DFT results

Task: estimate the r2SCAN-L result for WTa2S4Se2 in P-6m2, hexagonal ((0001) in-plane biaxial strain of -1.5%).
Answer: theoretical bandgap 0.00 eV

Task: estimate the mBJ result for thortveitite-type In2Ge2O7.
Answer: harmonic average of the effective mass of holes over crystal directions 1.998 m_0

Q: What does SevenNet-0 (machine-learned potential) give for CoRuAgCu in Pmm2, orthorhombic?
A: The wavenumber of the lowest-lying optical phonon at the Brillouin zone centre (negative if imaginary) is 60.65 cm⁻¹.

Task: estimate the BEEF-vdW result for Ru2NiSn3 in Cmmm, orthorhombic.
Answer: DOS within ~0.2 eV of E_F 0.627 states/eV per atom